DFT results

With r2SCAN meta-GGA, we obtain for Al4Zr2C5 (R-3m) (biaxially strained by +1.5% in the (10-10) plane) a perpendicular strain ε⊥ along the (10-10) normal of -0.749 %. With r2SCAN meta-GGA, we obtain for Mg2Sn5S5Se2 (R3m) (-2.4% biaxial strain in the (10-10) plane) a perpendicular strain ε⊥ along the (10-10) normal of 2.291 %.